{"formula": "Al2In3Ti3", "sg": "P-62m", "case": "(10-10) facet, 19.2 Å film", "xc": "HSE12s", "workfunction [eV]": 3.92}
{"formula": "A15 AuTa3", "sg": "Pm-3n", "xc": "BLYP", "density of states within about 0.4 eV of the Fermi energy [states/eV per atom]": 1.125}
{"formula": "NiSe2", "sg": "P-3m1", "case": "two-dimensional structure, 3 layers", "xc": "TASK", "density of states within about 0.2 eV of the Fermi energy [states/eV per atom]": 0.465}
{"formula": "MnCoPtAl", "sg": "F-43m", "xc": "DFT (PBEsol)", "wavenumber of the lowest-lying optical phonon at the Brillouin zone centre (negative if imaginary) [1/cm]": 185.0}